Task: estimate the PBEsol result for beta-AlCo.
Answer: density of states within about 0.2 eV of the Fermi level 0.476 states/eV per atom and mean Fermi velocity 2.915 10⁵ m/s

Task: estimate the HSE06 result for tetragonal PbTi$_{2}$Zr$_{2}$Sb (space group I4mm).
Answer: density of states within about 0.2 eV of the Fermi level 0.607 states/eV per atom, shear modulus (Hill average) 57.76 GPa, Young's modulus (Hill average) 149.4 GPa, elastic constant C11 162.5 GPa, elastic constant C12 101.6 GPa and elastic constant C13 88.90 GPa

Q: What does PBEsol give for monoclinic Y$_{4}$AsP$_{2}$Se (space group P2/m) ((001) plane strained biaxially by -0.75%) (remark: without LO-TO splitting)?
A: The top optical phonon is 310 cm⁻¹.

Task: estimate the r2SCAN result for tetragonal Pd$_{2}$V$_{3}$ (space group I4/mmm).
Answer: theoretical band gap 0.0 eV

Task: estimate the SG4 result for orthorhombic Rh$_{2}$SnCu$_{9}$ (space group Immm).
Answer: density of states within about 0.4 eV of the Fermi level 0.528 states/eV per atom and energy of mixing from Cu3Sn and Cu3Rh in the I4/mmm structure -18.55 meV/atom

Task: estimate the HSE06 result for rhombohedral ordered MoS$_{0.5}$Se$_{0.5}$Te (space group R3m) ((0001) plane strained biaxially by -1.2%).
Answer: theoretical smallest direct gap 1.451 eV

Q: What does PBEsol give for tetragonal Al$_{2}$SiS (space group I$\bar{4}$2d)?
A: The volume is 22 Å³ per atom.

Task: estimate the r2SCAN result for rhombohedral ordered In$_{0.6}$Al$_{0.4}$P$_{0.4}$As$_{0.6}$ (space group R3m) (+1% biaxial strain parallel to (0001), zero out-of-plane strain) (remark: without LO-TO splitting).
Answer: top optical phonon 428 cm⁻¹